Na5PaS5 (C2/m), 300 K | r²SCAN | median vg of heat-carrying phonons along the κ_max direction 1.9 km/s | median lifetime of heat-carrying phonons along the direction of highest thermal conductivity 7.8 ps
Si2Te (Cmcm), 600 K | r2SCAN+rVV10 | median velocity of phonons carrying heat along the worst-conducting direction 1.1 km/s | median lifetime of phonons carrying heat along the worst-conducting direction 20 ps
monoclinic GaTe (C2/m), at 300 K | r2SCAN+rVV10 | median velocity of phonons carrying heat along the worst-conducting direction 0.72 km/s | median lifetime of phonons carrying heat along the worst-conducting direction 57 ps
CsErZnTe3 (Cmcm), 300 K | r2SCAN+rVV10 | median vg of heat-carrying phonons along the κ_max direction 1.1 km/s | median lifetime of heat-carrying phonons along the direction of highest thermal conductivity 12 ps
CsCu3O2 (P-3m1), 300 K | r²SCAN | median velocity of phonons carrying heat along the worst-conducting direction 0.96 km/s | median lifetime of phonons carrying heat along the worst-conducting direction 6.7 ps
beta-GeS2, 300 K | r2SCAN+rVV10 | median velocity of phonons carrying heat along the worst-conducting direction 1.2 km/s | median lifetime of phonons carrying heat along the worst-conducting direction 20 ps
MnAuO3 (P21/m), 600 K | r2SCAN+U | median velocity of phonons carrying heat along the worst-conducting direction 1.8 km/s | median lifetime of phonons carrying heat along the worst-conducting direction 20 ps
BaMn(BO3)2 (R-3), 300 K | r2SCAN+U | median velocity of phonons carrying heat along the worst-conducting direction 2.2 km/s | median lifetime of phonons carrying heat along the worst-conducting direction 22 ps
Nb2C (P-3m1), at 600 K | r²SCAN | median vg of heat-carrying phonons along the κ_max direction 2.1 km/s | median lifetime of heat-carrying phonons along the direction of highest thermal conductivity 18 ps
Sr2MnAlO5 (Ima2), 300 K | r2SCAN+U | median vg of heat-carrying phonons along the κ_max direction 2.5 km/s | median lifetime of heat-carrying phonons along the direction of highest thermal conductivity 2.8 ps
PdTi2S6 (P-1), 300 K | r2SCAN+rVV10 | median vg of heat-carrying phonons along the κ_max direction 3.0 km/s | median lifetime of heat-carrying phonons along the direction of highest thermal conductivity 7.8 ps
CuCrHfS4 (Cm), 600 K | r²SCAN | median velocity of phonons carrying heat along the worst-conducting direction 1.7 km/s | median lifetime of phonons carrying heat along the worst-conducting direction 26 ps